First-principles data

According to derived from r2SCAN and from the RPA on the volume (on r2SCAN's orbitals), CsAg (Pm-3m) has a contraction due to the RPA correction of 2.6 %. At the derived from r2SCAN and from the RPA on the volume (on r2SCAN's orbitals) level, Cs3AgI2 (P-3m1) shows a contraction due to the RPA correction of 4.8 %. At the derived from r2SCAN and from the RPA on the volume (on r2SCAN's orbitals) level, AgBI4 (Cmcm) shows a contraction due to the RPA correction of 4.2 %. At the derived from r2SCAN and from the RPA on the volume (on r2SCAN's orbitals) level, Cs2TeI4Cl2 (C2/m) shows a contraction due to the RPA correction of 6.0 %.